First-principles data

r2SCAN meta-GGA predicts that Si (space group Fd3̄m, #227) (under uniaxial strain perpendicular to (111), in-plane lattice parameters fixed) has a P-wave modulus M at small strain of 208 GPa.